DFT results

- Cr2WTaP4 (No. 38): DFT (PBEsol) density of states within about 0.2 eV of the Fermi level 0.441 states/eV per atom
- caesium-I, -2.4% uniaxial strain along [001], other dimensions held: DFT (r2SCAN) calculated band gap 0.00 eV; vs measured: unstrained Cs (bcc, Im-3m): band gap = 0 eV (a metal, no gap)
- GeSi3O8 (No. 143), +1.6% uniaxial strain along [0001]: HSE06+D3(BJ) calculated smallest direct gap 6.625 eV
- WTiO4 (Pmmm), +3% biaxial strain in the (100) plane, other dimensions held: PET-OMAD-S (machine-learned potential) energy relative to the unstrained cell 30.64 meV/atom, mean in-plane stress, positive in tension 14.02 GPa
- AlGaP2 (No. 156): PET-OMAD-S (machine-learned potential) formation energy -0.48 eV per atom
- Co4Mn3 (No. 166), -1% biaxial strain in the (0001) plane: DFT (LDA) density of states within about 0.2 eV of the Fermi level 1.506 states/eV per atom, energy relative to the unstrained cell 4.589 meV/atom, mean in-plane stress, positive in tension -7.873 GPa
- MoW7 (No. 12), +2.4% biaxial strain in the (001) plane, other dimensions held: EAM (force field) energy relative to the unstrained cell 37.49 meV/atom, mean in-plane stress, positive in tension 14.87 GPa
- Cu2ClI (No. 26): GFN1-xTB (tight binding) bulk modulus 55 GPa
- Cr4TaHf (No. 194): DFT (PBE) formation energy -0.11 eV per atom
- Pt2MoSi3 (No. 26), -0.75% uniaxial strain along [001]: DFT (PBE) density of states within about 0.4 eV of the Fermi level 0.222 states/eV per atom, energy relative to the unstrained cell 0.750 meV/atom, uniaxial stress, positive in tension -2.188 GPa
- NbRuCoAl (P4mm), -1.6% biaxial strain in the (001) plane: DFT (PBEsol) (remark: doubtful) longest distance from Co to its first shell of neighbours 3.040 Å
- ZnCd2Cl6 (No. 164): PBE+D3(BJ) (remark: without LO-TO splitting) highest zone-center phonon 249 cm⁻¹